With PBEsol, we obtain for the (11-20) surface of PrAlH6 (R-3m) (12.6 Å film) a maximum atom-resolved spin moment of 1.846 μB. Calculations on Ni<sub>4</sub>S (#114) with PET-OMat-S (machine-learned potential) yield an E<sub>f</sub> of -0.11 eV atom⁻¹.